AlTiNd2O6 (P4/mmm, tetragonal) / PBE (remark: not the ground state) / density of states within about 0.2 eV of the Fermi level: 1.067 states/eV per atom / spin polarisation near the Fermi level: 96.15 % / largest spin moment on one atom: 3.158 μB
Nb2HfO6 (C2, monoclinic), constrained to the HfTi2O6 lattice / rev-vdW-DF2 / density of states within about 0.2 eV of the Fermi level: 0.642 states/eV per atom
ordered NiGe0.5Si0.5 (Pmm2, orthorhombic), uniaxially strained by +1% along [100] / PBEsol / density of states within about 0.2 eV of the Fermi level: 0.321 states/eV per atom / mean Fermi velocity: 5.797 10⁵ m/s
ordered NiGe0.25Si0.75 (Pm, monoclinic) / LAK / density of states within about 0.2 eV of the Fermi level: 0.255 states/eV per atom
HfTi3Si3Ge (Pm) / PBEsol / density of states within about 0.2 eV of the Fermi level: 0.288 states/eV per atom
WNbSb2 (P-6m2) / PBEsol / density of states within about 0.2 eV of the Fermi level: 0.724 states/eV per atom / mean Fermi velocity: 3.316 10⁵ m/s
Pd2GeSi (P21), on the lattice of Ni2GeSi / PBEsol / density of states within about 0.2 eV of the Fermi level: 0.258 states/eV per atom
Mn2LaBaSb4 (I4mm, tetragonal) / PBE / density of states within about 0.2 eV of the Fermi level: 0.561 states/eV per atom / largest spin moment on one atom: 3.631 μB
SrHfNi2Ga2 (Imm2), at 0.5 GPa / WC / density of states within about 0.2 eV of the Fermi level: 0.687 states/eV per atom
titanium(III) nitride / PBEsol / density of states within about 0.2 eV of the Fermi level: 0.404 states/eV per atom / mean Fermi velocity: 7.307 10⁵ m/s
PbSi2 (P3m1, trigonal), constrained to the SnSi2 lattice / PBE / density of states within about 0.2 eV of the Fermi level: 0.102 states/eV per atom / shear modulus (Hill average): 32.17 GPa / Young's modulus (Hill average): 83.40 GPa / elastic constant C11: 112.2 GPa / elastic constant C12: 47.01 GPa / elastic constant C13: 41.81 GPa
VWO4 (Cmmm, orthorhombic), (001) in-plane biaxial strain of +1% / PBE / density of states within about 0.2 eV of the Fermi level: 0.603 states/eV per atom / energy relative to the unstrained cell: 3.004 meV/atom / mean in-plane stress, positive in tension: 4.750 GPa
InTi3N4 (Pm-3m, cubic) / PBE / density of states within about 0.2 eV of the Fermi level: 0.465 states/eV per atom
ordered Sn0.5Ge0.5Se2 (P2/m, monoclinic) / PBE+D3(BJ) (remark: doubtful) / density of states within about 0.2 eV of the Fermi level: 0.134 states/eV per atom
Sn2Zn2Ti2Zr (Fmmm, orthorhombic), (010) in-plane biaxial strain of -3% / PBE (remark: doubtful: the average over energy may be far from the value at the Fermi level itself, and can even change the other way) / density of states within about 0.2 eV of the Fermi level: 0.707 states/eV per atom
protactinium carbide (Fm-3m, cubic) / WC / density of states within about 0.2 eV of the Fermi level: 0.822 states/eV per atom / mean Fermi velocity: 4.797 10⁵ m/s